Compound & Space group & Theory & Result \\
\hline
Ti$_3$BC & Cmcm & r2SCAN & volume 12.0 Å³ per atom \\
LaZrO2 & Fd-3m & r2SCAN & volume 14.2 Å³ per atom \\
LiZnGaN$_2$ & P6$_3$mc & r2SCAN & density 5.18 g/cm³; energy above competing phases 78 meV/atom; cohesive energy 3.51 eV/atom \\
CrV2O7 & I-4m2 & r2SCAN & computed band gap 0.00 eV \\